Cu2AlBS4 (I-4); r²SCAN; highest principal lattice thermal conductivity (LTC) at room temperature from an r2SCAN phonon BTE calculation: 8.01 W/(m K)